DFT results

HfTi2VN4 [P2/m] / PET-OMat-S (machine-learned potential) (remark: without LO-TO splitting) / highest zone-center phonon: 625 cm⁻¹
Ga<sub>3</sub>P<sub>2</sub>As [#156] / DFT-PBEsol (remark: doubtful) / mean electronic relative permittivity: 11.65 / long-wavelength refractive index (mean over directions): 3.413
NbW3S7Se [Pm], -1% biaxial strain in the (001) plane / DFT (LDA) / theoretical band gap: 0.00 eV
Al<sub>3</sub>Ga<sub>3</sub>As<sub>5</sub>Sb [#156], under biaxial strain of +1.5% in the (10-10) plane / SevenNet-l3i5 (machine-learned potential) / energy relative to the unstrained cell: 3.698 meV/atom / mean in-plane stress, positive in tension: 1.577 GPa